DFT results

SrNbO$_3$ [Imma, no. 74] was studied in r2SCAN, where its density of states at the Fermi level equals 0.25 per eV per atom.
Within r2SCAN+U+rVV10, CsAgMn$_2$I$_8$ [R$\bar{3}$, no. 148] is found to have a density of states at the Fermi level of 0.55 per eV per atom.
WMnCo2 [P4/mmm] was studied in r2SCAN, where its density of states at the Fermi level equals 0.65 per eV per atom.
VMnRuGe [F$\bar{4}$3m, no. 216] was studied in r2SCAN, where its density of states at the Fermi level equals 0.14 per eV per atom.
Ba$_3$Zn$_9$Ga$_2$ [Immm, no. 71] was studied in r2SCAN, where its density of states at the Fermi level equals 0.61 per eV per atom.
Y$_6$RuRh$_5$ [Cmmm, no. 65] was studied in r2SCAN, where its density of states at the Fermi level equals 0.39 per eV per atom.
Within r2SCAN, EuPdCd [Pnma] is found to have a density of states at the Fermi level of 0.59 per eV per atom.
Within r2SCAN, TiNbIn$_2$ [P4/mmm, no. 123] is found to have a density of states at the Fermi level of 0.49 per eV per atom.
Zr$_5$Ni$_2$Al [I4/mmm, no. 139] was studied in r2SCAN, where its density of states at the Fermi level equals 0.74 per eV per atom.
Within r2SCAN, VMo$_6$ [R$\bar{3}$m, no. 166] is found to have a density of states at the Fermi level of 0.50 per eV per atom.
Within r2SCAN, LaRhZn$_3$ [P2$_1$/m, no. 11] is found to have a density of states at the Fermi level of 0.47 per eV per atom.
Within r2SCAN, ordered Hf$_{0.5}$Zr$_{0.5}$Cu$_3$ [R$\bar{3}$, no. 148] is found to have a density of states at the Fermi level of 0.68 per eV per atom.
CrNi$_3$Ir [P2$_1$/m, no. 11] was studied in r2SCAN, where its density of states at the Fermi level equals 1.11 per eV per atom.
Within r2SCAN, UCr$_6$P$_4$ [Pmmn, no. 59] is found to have a density of states at the Fermi level of 0.48 per eV per atom.
Ti$_5$TaNb$_6$ [Cmmm, no. 65] was studied in r2SCAN, where its density of states at the Fermi level equals 1.31 per eV per atom.
Y$_2$Ni$_2$Ir$_5$ [R$\bar{3}$m, no. 166] was studied in r2SCAN, where its density of states at the Fermi level equals 0.87 per eV per atom.
Within r2SCAN, Cu5Ga6 [Immm] is found to have a density of states at the Fermi level of 0.27 per eV per atom.
Sc$_3$Pd$_5$Ag [P6$_3$/mcm, no. 193] was studied in r2SCAN, where its density of states at the Fermi level equals 0.49 per eV per atom.
Sc$_4$Rh$_3$Pt [R$\bar{3}$m, no. 166] was studied in r2SCAN, where its density of states at the Fermi level equals 0.54 per eV per atom.
DyNi2B2 [C2/c] was studied in r2SCAN, where its density of states at the Fermi level equals 0.44 per eV per atom.
Na2NiInO4 [P2/m] was studied in r2SCAN+U, where its density of states at the Fermi level equals 0.12 per eV per atom.
Within r2SCAN, Ca$_2$CdOsO$_6$ [R3, no. 146] is found to have a density of states at the Fermi level of 0.32 per eV per atom.
Within r2SCAN, Zr$_2$Fe$_2$Ga [P4/mbm, no. 127] is found to have a density of states at the Fermi level of 0.83 per eV per atom.
Within r2SCAN, YCu$_2$Zn$_2$ [I4/mmm, no. 139] is found to have a density of states at the Fermi level of 0.47 per eV per atom.
Within r2SCAN, Ca$_2$Zn$_3$Al [Cm, no. 8] is found to have a density of states at the Fermi level of 0.38 per eV per atom.
Within r2SCAN, Zr3Rh5Si2 [P4/mbm] is found to have a density of states at the Fermi level of 0.60 per eV per atom.
ScHf$_2$AlC [P4/mmm, no. 123] was studied in r2SCAN, where its density of states at the Fermi level equals 0.41 per eV per atom.
Nb$_2$NiS$_6$ [C2/m, no. 12] was studied in r2SCAN+rVV10, where its density of states at the Fermi level equals 0.17 per eV per atom.
La$_2$SnSb [Cmcm, no. 63] was studied in r2SCAN+rVV10, where its density of states at the Fermi level equals 0.50 per eV per atom.
Within r2SCAN, La$_4$Ge$_3$ [I$\bar{4}$3d, no. 220] is found to have a density of states at the Fermi level of 0.026 per eV per atom.
Ca$_2$PdCu$_2$ [Immm, no. 71] was studied in r2SCAN, where its density of states at the Fermi level equals 0.43 per eV per atom.
ZrGa$_6$Al [Cmmm, no. 65] was studied in r2SCAN, where its density of states at the Fermi level equals 0.34 per eV per atom.